Crystal	Space group	System	Functional	Remark	Result
Ga2Se2Te	I41md	Cl substituting for Te, 1 in 8	DFT (PBEsol)	-	substitution energy 0.01 eV
NiPt$_{5}$Al$_{2}$	#139	-	hybrid DFT (HSE06)	doubtful: the cell and its end members may not have kept one structure	energy of mixing from Ni3Al and Pt3Al in the Pm-3m structure -78.34 meV/atom
Ga$_{7}$P$_{2}$Sb$_{5}$	#8	Si$_\text{Ga}$ (site 1 of 7), 1 in 21	DFT-LDA	-	calculated gap between filled and empty levels 0.000 eV
Sc5SeS5	C2/m	-	DFT (PBEsol)	-	density of states within about 0.4 eV of the Fermi level 0.373 states/eV per atom; shear modulus (Hill average) 56.43 GPa; Young's modulus (Hill average) 139.3 GPa; Poisson's ratio (Hill average) 0.234; longitudinal speed of sound in a polycrystal 6.619 km/s; transverse speed of sound in a polycrystal 3.900 km/s
ScGe$_{3}$	#63	neutral Ge$_\text{Sc}$, 32-atom cell	hybrid DFT (HSE06)	-	density of states within about 0.4 eV of the Fermi level 0.301 states/eV per atom
Sr$_{2}$PtPd$_{3}$	#166	Ga$_\text{Pt}$, 1 in 4	hybrid DFT (HSE06)	-	density of states within about 0.4 eV of the Fermi level 0.341 states/eV per atom
CdIn$_{2}$O$_{4}$	#141	Bi$_\text{Cd}$, 1 in 4	r2SCAN+D3(BJ)-ATM	-	calculated widest gap near the Fermi level 1.416 eV; calculated gap between filled and empty levels 0.000 eV
La$_{12}$InSn$_{3}$	#123	-	vdW-DF2	-	density of states within about 0.4 eV of the Fermi level 1.296 states/eV per atom
ordered Nb$_{3}$Te$_{0.5}$S$_{0.5}$	#200	-	DFT (PBEsol)	-	calculated band gap 0.00 eV
Ca2Cu3AlGe4	P-4m2	Ga substituting for Ge (site 2 of 3), 12.5% Ga	DFT (PBEsol)	-	density of states within about 0.4 eV of the Fermi level 0.266 states/eV per atom
NdOBr	#129	-	HISS	-	magnetic moment 1.00 μB/atom
1T-Li$_{2}$NiO$_{2}$	-	(0001) facet, 9.9 Å film	rigid-ion Morse (force field)	-	surface energy 0.70 J/m2
Hf$_{2}$SnSSe$_{5}$	#156	-	HISS	-	calculated widest gap near the Fermi level 1.414 eV; calculated gap between filled and empty levels 1.414 eV
YZrHCl	R3m	-	PET-MAD-S 1.6 (machine-learned potential)	-	formation energy -0.92 eV/atom
Sc3IrO6	R-3	neutral Sc vacancy, 40-atom cell, from the pure elements	SevenNet-l3i5 (machine-learned potential)	-	formation energy 6.79 eV
SrAuAs	P-6m2	(11-20) surface, 8.8 Å film	DFT (PBEsol)	-	density of states within about 0.2 eV of the Fermi level 0.130 states/eV per atom